Pt4CoRu2Ge2Si2 (P3m1) | DFT (PBEsol) (remark: doubtful: the cell and its end members may not have kept one structure) | ΔE_mix vs. P3m1 Ru2Co5Ge2Si2 and P3m1 Ru2Pt5Ge2Si2 35.95 meV per atom